[HSE06 hybrid DFT] Zr2TaNbGe2 [Immm], -1.5% biaxial strain in the (001) plane (remark: without LO-TO splitting): highest-frequency Γ mode without LO–TO splitting = 291 cm-1
[HSE06 hybrid DFT] Hf2VPt [Fm-3m]: net magnetization = 0.4 μB per atom
[HSE06 hybrid DFT] TiNbSb [I4mm]: theoretical Eg = 0.0 eV
[r2SCAN meta-GGA] TiZrSn2As2 [P4mm] (remark: without LO-TO splitting): highest-frequency Γ mode without LO–TO splitting = 234 cm-1
[PET-MAD-S 1.6 (machine-learned potential)] NbPt3 [P4/mmm]: formation energy = -0.4 eV per atom
[r2SCAN meta-GGA] ordered In0.4Ga0.6P0.8As0.2 [R3m]: me* = 0.12 mₑ
[GGA-PBEsol] ordered AlAs0.4Sb0.6 [I-4m2]: elastic stiffness c13 = 45.21 GPa, elastic stiffness c33 = 88.29 GPa, elastic stiffness c44 = 40.60 GPa, Hill-averaged Poisson ratio = 0.273, HV (empirical estimate) = 4.838 GPa, longitudinal wave velocity of the polycrystalline aggregate = 5.034 km s⁻¹
[MACE-MPA-0 (machine-learned potential)] W2MnCo3Ga2 [I4mm]: B0 = 197 GPa
[PET-MAD-S 1.6+D3(BJ) (machine-learned potential)] Sb2S2Se [R-3m]: elastic stiffness c44 = 22.18 GPa, Hill-averaged Poisson ratio = 0.267
[GGA-PBEsol] SbGa3NAs3 [Pm]: volume per atom = 21 Å3/atom
[MACE-MPA-0 (machine-learned potential)] Fe3PtCo2 [Cmmm] (remark: doubtful: it relaxed to a cell whose proportions differ from the given one's by over 8%): minimum optical phonon frequency ω_min at the Γ point (imaginary modes negative) = 121.4 cm-1
[PET-OMat-S (machine-learned potential)] Cu2CdTiS4 [I-42m], -1.5% axial strain in the [100] direction: volume per atom = 20 Å3/atom
[r2SCAN meta-GGA] Li2ScGaS4 [I-4]: theoretical direct band gap = 3.246 eV
[GGA-PBEsol] ordered PbSe0.5Te0.5 [Pmm2], +2.4% axial strain in the [010] direction (remark: without LO-TO splitting): highest-frequency Γ mode without LO–TO splitting = 84 cm-1
[GGA-PBEsol] NaAgF2 [C2/m]: unit-cell parameter a = 5.645 Å, b-axis lattice constant = 3.261 Å, cell length c = 6.803 Å, density = 4.655 g/cm^3, mean nearest-neighbor separation = 2.088 Å, average distance from Ag to its 2 nearest neighbors = 2.033 Å
[GGA-PBEsol] MgPtSi [P4/nmm], at the lattice parameters of MgNiSi: electronic DOS in a window of about ±0.2 eV centered on the Fermi energy = 0.362 states/eV per atom
[PBEsol+DMFT] 2H-VSe2 [P63/mmc]: highest long-lived on-site d-electron moment in the paramagnetic (PM) phase = 0.596 μB, largest instantaneous d-shell magnetic moment = 1.872 μB, QP mass enhancement = 1.689
[r2SCAN meta-GGA] Pd2Ga2Ge [P-3m1]: basal-plane resistivity due to electron-phonon scattering at 300 K = 14.92 μΩ·cm, phonon-limited electrical resistivity ρc at 300 K = 35.97 μΩ·cm, electron-phonon coupling strength λ = 0.452, electron MFP at 300 K = 8.332 nm
[r2SCAN meta-GGA] Nb3Ru [Pm-3n]: formation energy = -0.3 eV per atom
[HSE06 hybrid DFT] ordered La3As1.5P0.5 [Cm]: volume per atom = 33 Å3/atom
[HSE06 hybrid DFT] Mo3Ni2 [C2/m]: electronic DOS in a window of about ±0.2 eV centered on the Fermi energy = 0.386 states/eV per atom
[WC] Mg3ScAg4 [P4/mmm]: electronic DOS in a window of about ±0.2 eV centered on the Fermi energy = 0.477 states/eV per atom
[r2SCAN meta-GGA] orthorhombic barium metagermanate: volume per atom = 17 Å3/atom
[PET-OMAD-S (machine-learned potential)] SnHgS2 [P-3m1]: polycrystalline shear modulus in the Voigt-Reuss-Hill approximation = 12.61 GPa, isotropic Young's modulus in the Voigt–Reuss–Hill (VRH) scheme = 32.48 GPa, elastic stiffness c11 = 87.55 GPa, elastic stiffness c12 = 24.77 GPa, elastic stiffness c13 = 8.13 GPa, elastic stiffness c33 = 23.58 GPa